vapor-phase conversion of TiH2Br2 and AlH3 into TiH3Br and AlH2Br by exchange of ligands; collision-limit rate theory on PBE0-D3(BJ)//ωB97X-D3(BJ) (remark: not checked against measurements; no saddle was found, and the real rate may be far lower; the pair may lose H2 instead; one step's saddle wasn't found in DFT; the pair may be trapped as a complex); log10 of the upper-bound bimolecular rate constant in cm³/(molecule·s) at 100 °C (high-pressure limit) -15.6; log10 of the upper-bound bimolecular rate constant in cm³/(molecule·s) at 200 °C (high-pressure limit) -14.1; log10 of the upper-bound bimolecular rate constant in cm³/(molecule·s) at 300 °C (high-pressure limit) -13.1; log10 of the upper-bound bimolecular rate constant in cm³/(molecule·s) at 400 °C (high-pressure limit) -12.4
gas-phase insertion reaction of GeH2 with WOCl4 giving WO(GeH2Cl)Cl3; ωB97M-V//ωB97X-D3(BJ) (remark: this method missed its lab check on transition metals' reaction enthalpies); enthalpy of reaction at 298 K -175.3 kJ mol⁻¹; reaction Gibbs free energy (T = 100 °C, p = 1 bar) -121.0 kJ mol⁻¹; reaction Gibbs free energy (T = 200 °C, p = 1 bar) -105.9 kJ mol⁻¹; reaction Gibbs free energy (T = 300 °C, p = 1 bar) -90.8 kJ mol⁻¹; reaction Gibbs free energy (T = 400 °C, p = 1 bar) -75.7 kJ mol⁻¹
niobium disilicide (NbSi2) (P6222, #180), interstitial B atom, B at the most stable site, with 4 Si and 4 Nb neighbors, relative to α-rhombohedral boron; r2SCAN (remark: not checked against measurements); solution energy E_sol excluding zero-point energy 0.94 eV
Sn_In with added F near the a-HfO2/a-In2O3 interface, 3.0 Å deep in a-In2O3, measured from interface 1; TASK (remark: one site in one model; a metastable level in HSE06; the glass itself may hold the carrier; the same calculation in HSE06 missed its lab check); trap energy ET − EV for the +1/0 transition, with respect to the a-In2O3 valence band 0.04 eV
bilayer of GaSe-type Ga2SSe (S-Ga-Ga-Se from the bottom) on GaS in AbbA BaaB stacking, sites labeled bottom to top, uppercase for anions and lowercase for cations, strained to the same lattice parameter; optB86b-vdW (remark: not checked against measurements); energy of the valence band top measured from the vacuum level above -5.825 eV; vacuum-aligned CBM (top-side vacuum reference) -3.878 eV
single magnesium adatom at an A-type step, with its square microfacet, on Cu(111); RPBE; adatom energy at the step bottom relative to the terrace -0.432 eV
hydroxylated rutile-phase SnO2(110) bearing 4.7 terminal and 4.7 bridging OH groups per nm², reaction O-H* + SnH4 → O-SnH3* + H2 (first ligand exchange), 1.29 nm² surface cell; transition-state theory on r²SCAN+rVV10 (remark: this method missed its lab check on barriers; sensitive to the slab's thickness); log10[k(300 °C)/s⁻¹], starting from the adsorbed state 4.2; log10[k(400 °C)/s⁻¹], starting from the adsorbed state 5.3
β-Si3N4(10-10) surface without terminating groups, etch step F2(g) → 2 F (each on 1 Si), with the surface's N-Si and N-Si and N-Si parted (F2 breaking its F-F bond), 1.32 nm² surface cell; r²SCAN+rVV10 (remark: not checked against measurements; no saddle was found); ΔE‡ relative to the initial state of the path 0.00 eV
amorphous gallium zinc oxide with an atomic Ga:Zn ratio of 5:1, O atom (bonded to 3 Ga; 2.67 Å from the defect) at interstitial H (charge -1; as H on metal; nearest metals Ga at 1.6 Å, Ga at 2.7 Å, Ga at 3.2 Å, Ga at 3.2 Å and Zn at 3.4 Å); LAK on r²SCAN geometries (remark: such values missed their lab check; a learned potential made the glass; usually not the lowest form at this charge; includes a lasting rearrangement of the glass); ¹⁷O quadrupolar coupling constant C_Q 4.78 MHz
α-cristobalite SiO2(101) with 4.9 single silanols per nm², reaction O-Ni(dmamp)* + H2O → O-Ni(OH)* + Hdmamp (co-reactant's ligand exchange; following O-H* + Ni(dmamp)2 → O-Ni(dmamp)* + Hdmamp; the grafted Ni is bonded to one O and one OH of the surface; dmamp = 1-dimethylamino-2-methyl-2-propoxo), 1.63 nm² cell; r²SCAN+rVV10 (remark: the reference surface isn't in its lowest form; the reference surface relaxed to a lower form); d(H–O) at the TS (bond formed) 1.16 Å; d(Ni–O) at the TS (bond formed) 1.90 Å; R(O-H) in the transition-state geometry, bond broken 1.29 Å; R(Ni-O) in the transition-state geometry, bond broken 1.86 Å; R(Ni-N) in the transition-state geometry, bond broken 1.91 Å; lower bound on the imaginary frequency of the transition state 959 1/cm
the aqueous cleavage of the Ge-O bond of GeF3-OGe(OH)3 (a cluster model of GeO2) by HF with H3O⁺, 3 further explicit waters, etchant at 1 mol/L, its parts already together, associative path; ωB97M-V/C-PCM//B3LYP-D4 (remark: this method missed its lab check; the change with temperature is unreliable); decadic logarithm of the Eyring–Polanyi rate per bond in s⁻¹ at 80 °C with the pre-formed etchant complex at 1 mol dm⁻³ 4.0
amorphous 2:1:2 indium-gallium-zinc oxide, O atom (bonded to 2 In and 1 Ga; 3.32 Å from the defect) at an O vacancy holding one H (charge +1; as H on metal; the missing O was bonded to 1 In and 3 Zn; nearest metals Zn at 1.9 Å, Zn at 2.3 Å, Zn at 2.5 Å, In at 2.8 Å and Zn at 3.8 Å); r2SCAN (remark: not checked against measurements; a learned potential made the glass; without the cell's charged background, about 0.2 eV higher per unit of positive charge; with the core hole its sign may differ); O 1s XPS binding energy shift (initial-state approximation) referenced to the mean of all O sites in the defect-free film 0.10 eV; change in the atom's initial-state O 1s binding energy on introducing the defect 0.26 eV
the reaction C2H2* → CHC* + H* on Ir(100); rev-vdW-DF2 (remark: not checked against measurements); reaction energy relative to isolated adsorbed species, without coadsorbate interactions 0.21 eV
molybdenum disilicide (MoSi2) (I4/mmm, #139), interstitial F atom, F2 partial pressure of 1 bar, provided no compound precipitates; PBEsol on rescaled r²SCAN geometries (remark: not checked against measurements); base-10 logarithm of the solid solubility of fluorine at 100 °C in atoms per matrix atom -38.7; base-10 logarithm of the solid solubility of fluorine at 400 °C in atoms per matrix atom -23.2; base-10 logarithm of the solid solubility of fluorine at 800 °C in atoms per matrix atom -16.0
As2Se3 (C2/m), Cd on As's site, on the 4i site with 6 Se neighbours at a mean 2.68 Å; HSE06 + a hydrogenic model with r²SCAN's band mass (remark: this method missed its lab check); ε(0/-) − Ev 0.00 eV; Ec − ε(0/-) 1.02 eV
Ir interstitial in a-Ga2O3, ground-state site in each structural model, averaged over models; HSE06 on r²SCAN geometries (remark: not checked against measurements; a learned potential made the glass; charge or spin leaves the guest in some cells; an electronic state is unsure); ε(+/-) − Ev 3.58 eV